DFT results

## reaction Rh(MeCp)* → Rh(cyclo[C(CH2)CHCHCHCH])* + H* on Rh(111)
harmonic transition-state theory on rev-vdW-DF2 results
remark: this method missed its lab check on barriers; an adsorbate's ring lies on the surface, and has nearly left its metal
log10 of the backward rate constant in s⁻¹ (300 °C, per site at unit coverages): 4.2

## reaction Ru(CH3CH)Cp(CO)2* → RuCp(CO)2* + CH3CH* on Ru(10-15)
harmonic transition-state theory on RPBE//rev-vdW-DF2 results
remark: an adsorbate's ring lies on the surface, and has nearly left its metal
log10 of the backward rate constant in s⁻¹ (300 °C, per site at unit coverages): -4.6

## reaction IrO(Cp)* → IrO* + (Cp)* on Ir(100)
harmonic transition-state theory on r²SCAN+rVV10//rev-vdW-DF2 results
remark: the same calculation in rev-vdW-DF2 missed its lab check on barriers
log10 of the backward rate constant in s⁻¹ (300 °C, per site at unit coverages): -1.9

## scission of surface-bound Mo(PF₃)₆ into surface-bound Mo(PF₃)₅ and PF₃ on Mo(110) predosed with N to 4.6 atoms/nm², surface cell area 1.75 nm²
harmonic transition-state theory on optB88-vdW//rev-vdW-DF2 results
remark: the same calculation in rev-vdW-DF2 missed its lab check on clean surfaces' barriers; the layer rearranges into a higher form than its reference, and a lower one may exist; an adsorbed state may be short-lived; the search may have missed a lower arrangement of the layer; only an estimate, as no saddle converged
log10 of the backward rate constant in s⁻¹ (300 °C, per site at unit coverages): -20.1